amorphous InGaZnO4 cooled from the melt at 3 K/ps, Ga atom (bonded to 5 O; 2.93 Å from the defect) at interstitial H (charge +1; as a hydroxyl; nearest metals Zn at 2.4 Å, Zn at 2.4 Å, In at 2.5 Å, Ga at 2.6 Å and Ga at 2.9 Å); LAK on r2SCAN geometries (remark: such values missed their lab check; a learned potential made the glass; includes a lasting rearrangement of the glass); C_Q(⁷¹Ga): 18.6 MHz